DFT results

Q: What does r2SCAN ΔSCF on r2SCAN+rVV10 geometries give for an F atom (bonded to C; one of 2 alike) of intact adsorbed CHF3 on fluorinated m-HfO2(001) with 7.6 bridging F/nm² (coverage 0.95 per nm²) (remark: not checked against measurements; one of several forms of this termination; the surface is metastable, as it has a lower form)?
A: The F 1s binding energy shift relative to F bonded to C in gas-phase CHF3 is -0.26 eV, the F 1s binding-energy shift excluding final-state relaxation, relative to F bound to C in gaseous CHF3 is 0.79 eV and the core-hole screening part of the F 1s CLS relative to F bonded to C in an isolated CHF3 molecule is -1.05 eV.

Q: What does PBEsol ΔSCF on r2SCAN+rVV10 geometries give for an F atom (bonded to C, and to Zr of the surface) of intact adsorbed CHF3 on hydroxylated monoclinic ZrO2(-111), with 4.5 bridging OH per nm² (coverage 0.75 per nm²) (remark: not checked against measurements)?
A: The F 1s binding energy shift relative to F bonded to C in gas-phase CHF3 is -1.37 eV.

Q: What does r2SCAN ΔSCF give for the fluorine–yttrium complex (FO–YAl) in α-Al2O3 (charge -1, atom: F with 1 Al at 1.72 Å and 1 Y at 2.14 Å, part of the defect) (remark: such values missed their lab check, which had only other elements)?
A: The F 1s XPS chemical shift vs. F on the O site (q = +1) is -3.68 eV, the initial-state term of ΔEB(F 1s) (reference: F on the O site, defect charge +1) is -3.58 eV and the core-hole screening contribution to the F 1s binding-energy shift with respect to substitutional F_O with charge +1 is -0.10 eV.

Q: What does PBEsol ΔSCF on r2SCAN+rVV10 geometries give for an F atom (bonded to C; F-C 1.38 Å; one of 4 alike) of intact adsorbed hexafluorobutadiene on bare Al(111) (coverage 0.91 per nm²) (remark: not checked against measurements; at best metastable, as a reacted form is lower)?
A: The EB(F 1s) plus adsorbate-free surface work function, minus EB of F bonded to C in gaseous C4F6 (F–C 1.31 Å) is -4.74 eV.